DFT results

We ran DFT (r2SCAN) on rhenium on the zinc site (site 1 of 2) in black ZnP2 (sublattice concentration 1/8) and found that its computed energy gap between occupied and unoccupied states is 0.000 eV.
We ran hybrid DFT (HSE06) on bismuth on the hafnium site in orthorhombic Hf1 Te5 in Cmcm (sublattice concentration 1/6) and found that its computed energy gap between occupied and unoccupied states is 0.000 eV.
When a neutral hafnium interstitial in monoclinic Hf4 S1 Se7 in Pm (24-site supercell) is calculated with rVV10, the computed energy gap between occupied and unoccupied states is 0.000 eV.
We ran hybrid DFT (HSE06) on sulfur on the bromine site (site 2 of 3) in triclinic Br3 Cu1 Fe1 I1 in P1 (sublattice concentration 1/12) and found that its computed energy gap between occupied and unoccupied states is 1.294 eV, its net spin magnetic moment per cell is 1 Bohr magnetons and its maximum local spin moment is 3.956 Bohr magnetons.
When a neutral thallium interstitial in tetragonal Cl6 Mn1 Na1 Tl2 in I4/m (30-site supercell) is calculated with DFT (LDA), the computed energy gap between occupied and unoccupied states is 0.000 eV.
We ran AM05 on a neutral missing titanium atom in tetragonal Te1 Ti1 in I4_1md (36-site supercell) and found that its computed energy gap between occupied and unoccupied states is 0.000 eV.
We ran DFT (LDA) on monoclinic Cd4 Hg1 Se1 Te4 in Cm and found that its computed energy gap between occupied and unoccupied states is 0.000 eV.
We ran hybrid DFT (HSE06) on a neutral missing arsenic atom (next to 3 Ga and 1 In) in monoclinic As2 Ga3 In3 Sb4 in Cm (36-site supercell) and found that its computed energy gap between occupied and unoccupied states is 0.000 eV.
We ran hybrid DFT (HSE06) on chlorine on the tellurium site (site 2 of 6) in trigonal Be3 Cd1 Te6 Zn2 in P3m1 (sublattice concentration 1/24) and found that its computed energy gap between occupied and unoccupied states is 0.000 eV.
We ran DFT-PBEsol on chlorine on the sulfur site in orthorhombic Hg3 S1 Se1 Te1 in Imm2 (sublattice concentration 1/5) and found that its computed energy gap between occupied and unoccupied states is 0.000 eV.
We ran hybrid DFT (HSE06) on Bi substituting for Sb (site 3 of 4) in In5Ga2Sb7 in I-4m2 (1 in 14) and found that its computed energy gap between occupied and unoccupied states is 0.171 eV.
We ran mBEEF on Sb substituting for Cd (site 2 of 2) in Cd2HgZn3Se6 in P3m1 (25% Sb) and found that its computed energy gap between occupied and unoccupied states is 0.000 eV.
We ran DFT (LDA) on rhombohedral BaBiO3 in R-3 and found that its computed energy gap between occupied and unoccupied states is 0.160 eV.
We ran hybrid DFT (HSE06) on Fe substituting for Cu in delafossite CuAlO2 in R-3m (14.3% Fe) and found that its computed energy gap between occupied and unoccupied states is 2.057 eV, its net spin magnetic moment per cell is 3 Bohr magnetons and its maximum local spin moment is 3.085 Bohr magnetons.
When indium on the gallium site (site 1 of 3) in monoclinic As2 Ga3 Sb1 in P2_1 (sublattice concentration 1/12) is calculated with SG4, the computed energy gap between occupied and unoccupied states is 0.000 eV.
When Mo substituting for Sc (13-fold site) in Sc3ZnN in Imma (16.7% Mo) is calculated with hybrid DFT (HSE06), the computed energy gap between occupied and unoccupied states is 0.000 eV.
We ran DFT (r2SCAN) on antimony on the tellurium site in orthorhombic Bi1 In1 Te1 in Pnma (sublattice concentration 1/8) and found that its computed energy gap between occupied and unoccupied states is 0.000 eV.
We ran WC on selenium on the bromine site (6-fold site) in hexagonal Hg2NBr (sublattice concentration 1/8) and found that its computed energy gap between occupied and unoccupied states is 0.000 eV.
We ran AM05 on iron on the tantalum site in M-type LuTaO4 in C2/c (sublattice concentration 1/4) and found that its computed energy gap between occupied and unoccupied states is 0.665 eV.
When AuCoS2 in P63/mmc is calculated with DFT (LDA), the computed energy gap between occupied and unoccupied states is 0.161 eV.
We ran hybrid DFT (HSE06) on Rh substituting for Cu in Cu2ZnSnSe4 in I-42m (1 in 8) (remark: doubtful: the moment doesn't fit the electron count, so bands are partly filled on this k-mesh) and found that its computed energy gap between occupied and unoccupied states is 0.000 eV, its net spin magnetic moment per cell is 2.25 Bohr magnetons and its maximum local spin moment is 1.385 Bohr magnetons.
When a neutral lead-on-copper antisite defect in triclinic Cu1 F6 Pb1 in P-1 (32-site supercell) is calculated with hybrid DFT (HSE06), the computed energy gap between occupied and unoccupied states is 2.305 eV, the net spin magnetic moment per cell is 3 Bohr magnetons and the maximum local spin moment is 0.869 Bohr magnetons.
When lead on the niobium site in B-Nb2O5 (sublattice concentration 1/8) is calculated with hybrid DFT (HSE06), the computed energy gap between occupied and unoccupied states is 1.851 eV, the net spin magnetic moment per cell is 1 Bohr magnetons and the maximum local spin moment is 0.601 Bohr magnetons.
When a substitutional nickel impurity in hexagonal-diamond Ge (sublattice concentration 1/48) is calculated with r2SCAN+rVV10, the computed energy gap between occupied and unoccupied states is 0.000 eV.